Computed values

Compound, Case, Functional, Remark, Surface-normal component of the infrared intensity per cell [km/mol]
α-cristobalite SiO2(101) with 4.9 single silanols per nm², "band of the Hf-O stretch of O bonded to Hf and Ti (mixed with the Hf-O stretch of OH bonded to Hf; one mode per cell) at the reacting site after the step Hf-O-H* + Ti(OMe)4 → Hf-O-Ti(OMe)3* + MeOH (earlier: HfCl4 binds at O-H and loses Cl as HCl, then H2O replaces the grafted group's Cl with OH, releasing HCl (three times)), 1.6 nm² cell", r²SCAN+rVV10, "not checked against measurements; the product may have lower forms; less sure, as it couples to atoms that were held", 22